Simulation summary

Task: estimate the r2SCAN+rVV10 result for Sr2CoZnO2Se2 in P3m1 (remark: not the ground state).
Answer: formation energy from the elements -1.90 eV atom⁻¹

Task: estimate the PBEsol result for GdTeCl in P4/nmm.
Answer: formation energy from the elements -1.87 eV atom⁻¹

Q: What does PET-MAD-S 1.6 (machine-learned potential) give for Ta2Ti2CN in P-3m1?
A: The formation energy from the elements is -1.10 eV atom⁻¹.

Q: What does r2SCAN+SOC give for LaYAl2 in P4/mmm?
A: The formation energy from the elements is -0.43 eV atom⁻¹.

Task: estimate the HSE06 result for Au3Ge in Pm-3m.
Answer: formation energy from the elements 0.14 eV atom⁻¹

Task: estimate the PBEsol result for Ca3MgO4 in Pmmm.
Answer: formation energy from the elements -2.91 eV atom⁻¹

Q: What does TM give for NbMoCN in R3m?
A: The formation energy from the elements is -0.53 eV atom⁻¹.

Q: What does optPBE-vdW give for δ-Ni2Al3 in P-3m1?
A: The formation energy from the elements is -0.63 eV atom⁻¹.
In experiments on it, the formation enthalpy is -67.5 kcal/mol (298 K).

Task: estimate the HSE06 result for MoAlB4 in P6/mmm.
Answer: formation energy from the elements -0.18 eV atom⁻¹

Task: estimate the r2SCAN result for BaAg2As4 in Fddd.
Answer: formation energy from the elements -0.34 eV atom⁻¹

Task: estimate the LDA result for YCu4Zn2 in I4/mmm.
Answer: formation energy from the elements -0.26 eV atom⁻¹

Task: estimate the LDA result for Li3MoSe3F3 in R3 (remark: doubtful: it includes the strain energy of another functional's geometry).
Answer: formation energy from the elements -1.69 eV atom⁻¹